DFT results

When an isolated neutral K–Ir atom pair (lowest state found, referenced to the free atoms) is calculated with scalar-relativistic r²SCAN (remark: not checked against measurements), the V(r = 0.3 Å) is 8392.5 eV, the V(r = 0.35 Å) is 5626.3 eV, the V(r = 0.4 Å) is 3880.7 eV, the V(r = 0.45 Å) is 2732.2 eV, the V(r = 0.5 Å) is 1970.6 eV and the V(r = 0.6 Å) is 1095.8 eV.

We ran scalar-relativistic ωB97M-V on an isolated neutral Sr–Pt atom pair (lowest state found, referenced to the free atoms) (remark: not checked against measurements; lacks spin-orbit coupling, which matters here) and found that its V(r = 1.1 Å) is 147.5 eV, its V(r = 1.2 Å) is 92.10 eV, its V(r = 1.3 Å) is 57.42 eV, its V(r = 1.4 Å) is 35.38 eV, its V(r = 1.5 Å) is 21.27 eV and its V(r = 1.6 Å) is 12.25 eV.

When an isolated neutral Ga–Re atom pair (lowest state found, referenced to the free atoms) is calculated with scalar-relativistic Hartree-Fock (remark: not checked against measurements), the V(r = 0.35 Å) is 8077.3 eV, the V(r = 0.4 Å) is 5470.1 eV, the V(r = 0.45 Å) is 3840.1 eV, the V(r = 0.5 Å) is 2762.9 eV, the V(r = 0.6 Å) is 1461.8 eV and the V(r = 0.7 Å) is 797.1 eV.

When an isolated pair of neutral Be and Ge atoms (lowest electronic state found, relative to the separate atoms) is calculated with scalar-relativistic LDA (remark: not checked against measurements), the V(r = 0.35 Å) is 733.5 eV, the V(r = 0.4 Å) is 533.5 eV, the V(r = 0.45 Å) is 395.0 eV, the V(r = 0.5 Å) is 294.0 eV, the V(r = 0.6 Å) is 165.5 eV and the V(r = 0.7 Å) is 97.16 eV.

We ran scalar-relativistic PBE0 on an isolated neutral Ti–Pd atom pair (lowest state found, referenced to the free atoms) (remark: not checked against measurements) and found that its V(r = 0.25 Å) is 10380.0 eV, its V(r = 0.3 Å) is 6834.4 eV, its V(r = 0.35 Å) is 4581.2 eV, its V(r = 0.4 Å) is 3202.1 eV, its V(r = 0.45 Å) is 2306.5 eV and its V(r = 0.5 Å) is 1702.1 eV.

When an isolated neutral F–As atom pair (lowest state found, referenced to the free atoms) is calculated with scalar-relativistic ωB97M-V (remark: not checked against measurements), the V(r = 0.45 Å) is 817.6 eV, the V(r = 0.5 Å) is 600.1 eV, the V(r = 0.6 Å) is 343.7 eV, the V(r = 0.7 Å) is 208.0 eV, the V(r = 0.8 Å) is 122.6 eV and the V(r = 0.9 Å) is 69.57 eV.

We ran scalar-relativistic r²SCAN on an isolated neutral Rb–Pd atom pair (lowest state found, referenced to the free atoms) (remark: not checked against measurements) and found that its V(r = 0.7 Å) is 839.9 eV, its V(r = 0.8 Å) is 514.7 eV, its V(r = 0.9 Å) is 312.7 eV, its V(r = 1 Å) is 190.9 eV, its V(r = 1.1 Å) is 118.5 eV and its V(r = 1.2 Å) is 74.50 eV.

When an isolated neutral I–Ba atom pair (lowest state found, referenced to the free atoms) is calculated with scalar-relativistic Hartree-Fock (remark: not checked against measurements), the V(r = 1.4 Å) is 90.63 eV, the V(r = 1.5 Å) is 66.10 eV, the V(r = 1.6 Å) is 48.70 eV, the V(r = 1.8 Å) is 25.75 eV, the V(r = 2 Å) is 12.35 eV and the V(r = 2.2 Å) is 4.938 eV.

We ran scalar-relativistic Hartree-Fock on an isolated pair of neutral Ta and Ir atoms (lowest electronic state found, relative to the separate atoms) (remark: not checked against measurements) and found that its V(r = 1 Å) is 280.2 eV.

We ran scalar-relativistic CCSD(T) on an isolated neutral O–V atom pair (lowest state found, referenced to the free atoms) (remark: not checked against measurements) and found that its V(r = 0.4 Å) is 801.8 eV, its V(r = 0.45 Å) is 586.7 eV, its V(r = 0.5 Å) is 426.9 eV, its V(r = 0.6 Å) is 224.2 eV, its V(r = 0.7 Å) is 118.1 eV and its V(r = 0.8 Å) is 63.46 eV.

We ran scalar-relativistic CCSD(T) on an isolated neutral As–Te atom pair (lowest state found, referenced to the free atoms) (remark: not checked against measurements) and found that its V(r = 1.4 Å) is 36.02 eV, its V(r = 1.5 Å) is 23.02 eV, its V(r = 1.6 Å) is 14.04 eV, its V(r = 1.8 Å) is 3.702 eV, its V(r = 2 Å) is -0.802 eV and its V(r = 2.2 Å) is -2.419 eV.

We ran scalar-relativistic ωB97M-V on an isolated neutral Be–Pt atom pair (lowest state found, referenced to the free atoms) (remark: not checked against measurements) and found that its V(r = 0.15 Å) is 9052.8 eV, its V(r = 0.2 Å) is 4996.4 eV, its V(r = 0.25 Å) is 3060.3 eV, its V(r = 0.3 Å) is 2010.5 eV, its V(r = 0.35 Å) is 1371.1 eV and its V(r = 0.4 Å) is 957.4 eV.

We ran scalar-relativistic Hartree-Fock on an isolated neutral Be–Ir atom pair (lowest state found, referenced to the free atoms) (remark: not checked against measurements) and found that its V(r = 0.15 Å) is 8965.2 eV, its V(r = 0.2 Å) is 4940.3 eV, its V(r = 0.25 Å) is 3016.6 eV, its V(r = 0.3 Å) is 1978.7 eV, its V(r = 0.35 Å) is 1350.2 eV and its V(r = 0.4 Å) is 943.2 eV.

We ran scalar-relativistic MP2 on an isolated neutral Be–Al atom pair (lowest state found, referenced to the free atoms) (remark: not checked against measurements) and found that its V(r = 2 Å) is 0.350 eV and its V(r = 2.2 Å) is -0.083 eV.

When an isolated neutral S–Ir atom pair (lowest state found, referenced to the free atoms) is calculated with scalar-relativistic LDA (remark: not checked against measurements), the V(r = 0.3 Å) is 7205.8 eV, the V(r = 0.35 Å) is 4828.2 eV, the V(r = 0.4 Å) is 3343.7 eV, the V(r = 0.45 Å) is 2360.6 eV, the V(r = 0.5 Å) is 1698.4 eV and the V(r = 0.6 Å) is 936.6 eV.

When an isolated neutral H–W atom pair (lowest state found, referenced to the free atoms) is calculated with scalar-relativistic CCSD(T) (remark: not checked against measurements; lacks spin-orbit coupling, which matters here), the V(r = 1.1 Å) is 3.585 eV, the V(r = 1.2 Å) is 0.862 eV, the V(r = 1.3 Å) is -0.877 eV and the V(r = 1.4 Å) is -1.949 eV.